When tetragonal Sc3RhAu2 (P4/mmm) is calculated with PET-OMat-S (machine-learned potential), the bulk modulus is 114 GPa.

We ran GGA-PBEsol on rhombohedral BaPdNiGa (R3m) and found that its bulk modulus is 61 GPa.